Calculated properties

Ca<sub>3</sub>IrSi<sub>3</sub> (Cmcm); DFT-r2SCAN; cell volume per atom 20.8 Å³/atom
MgPdPt<sub>4</sub>As (P4/mmm); DFT-r2SCAN (remark: metallic, and in good metals electrons carry most of the heat); Pugh ratio (K/G) 2.63; longitudinal wave velocity 4.42 km/s; sound velocity v<sub>T</sub> (shear mode) 2.22 km/s; average sound velocity 2.49 km/s; Θ<sub>D</sub> 295 K; κ<sub>ph</sub>,min 0.78 W/mK
Na<sub>2</sub>MgPt<sub>2</sub>O<sub>6</sub> (C2/m); DFT-r2SCAN; cell volume per atom 11.9 Å³/atom
LaScS<sub>2</sub> (R-3m); DFT-r2SCAN; L* 73; CIELAB red-green coordinate a* 12; colour coordinate b* 47; chroma in the CIE L*a*b* colour space 48
Ba2PtIn7 (P-4m2); DFT-r2SCAN; Ba 5d PDOS at E<sub>F</sub> (states/eV/Ba atom) 0.46; Pt 5d PDOS at E<sub>F</sub> (states/eV/Pt atom) 0.32; In 5s PDOS at E<sub>F</sub> (states/eV/In atom) 0.067; In 5p PDOS at E<sub>F</sub> (states/eV/In atom) 0.34
CoSi<sub>3</sub>P<sub>3</sub> (P2<sub>1</sub>); DFT-r2SCAN; b-axis electron effective mass 0.47 mₑ; electron effective mass m* along a direction tilted 18° from the reciprocal axis a* 0.86 mₑ; effective electron mass at 18° to the c direction 2.3 mₑ
NbV<sub>2</sub>Au<sub>2</sub> (I4/mmm); DFT-r2SCAN; largest sphere-integrated spin magnetic moment 1.85 μ_B
LaTeS (P4/nmm); r2SCAN+rVV10; calculated SOC-corrected band gap 0.00 eV
Cs2H2Cl3F (Fmm2); r2SCAN+rVV10; energy separation ΔE to the next valence band 0.27 eV
Nb<sub>5</sub>Ir<sub>4</sub>Au (P4/mmm); DFT-r2SCAN; Re(ε) at 633 nm 9.5; ε<sub>2</sub> at 633 nm 23
2H-AuAlO<sub>2</sub>; DFT-r2SCAN; m<sub>e</sub>* in the ab plane 1.2 mₑ; electron effective mass m<sub>e</sub>* along the c direction 0.29 mₑ
Rh5Pt7 (P-1); DFT-r2SCAN; Rh 4d PDOS at E<sub>F</sub> (states/eV/Rh atom) 1.77; Pt 5d PDOS at E<sub>F</sub> (states/eV/Pt atom) 1.13